Computed values

Ru3FeGa2 [P4/mmm], cobalt atom occupying an iron lattice site (Co_Fe), 1 in 4 by DFT-PBEsol (remark: doubtful) -> length of lattice vector a 2.949 angstrom, cell parameter along the c axis 8.948 angstrom, average distance from the dopant site to its 8 nearest neighbors 2.527 angstrom, lattice volume change on a per-atom basis -0.357 %
In2AlP3 [P3m1] by DFT (r2SCAN) -> length of lattice vector a 4.072 angstrom, cell parameter along the c axis 20.00 angstrom
La2YSn [P4/mmm] by DFT (r2SCAN) -> length of lattice vector a 4.860 angstrom, cell parameter along the c axis 5.199 angstrom
NbFeB4 [P6/mmm], ruthenium atom occupying an iron lattice site (Ru_Fe), 1 in 4 by DFT-PBEsol -> length of lattice vector a 3.092 angstrom, cell parameter along the c axis 5.973 angstrom, average distance from the dopant site to its 12 nearest neighbors 2.270 angstrom, lattice volume change on a per-atom basis 3.393 %